Simulation summary

amorphous InGaZnO$_4$ generated with a cooling rate of 3 K/ps, In atom (neighbours O at 2.04, 2.09, 2.11, 2.18 and 2.27 Å; nearest metal Ga at 2.84 Å), defect-free, quenched sample 1; r2SCAN ΔSCF (remark: not checked against measurements; a learned potential made the glass); indium 3d core-level binding energy minus its mean value in the film without defects 0.20 eV